1. La3Rh3Ga (Cmcm, No. 63): r²SCAN imaginary part of the interband dielectric function at 0.5 eV 100, imaginary part of the interband dielectric function at 0.75 eV 55, imaginary part of the interband dielectric function at 1 eV 37, imaginary part of the interband dielectric function at 1.25 eV 26, imaginary part of the interband dielectric function at 1.5 eV 20, imaginary part of the interband dielectric function at 2 eV 19
2. LuRhO3 perovskite: r²SCAN shifted to the HSE06 gap refractive index n (λ → ∞) 2.58, high-frequency dielectric constant 6.65, index of refraction at 589 nm 2.77, long-wavelength birefringence 0.126, birefringence Δn at 589 nm 0.173, Abbe number Vd 9.2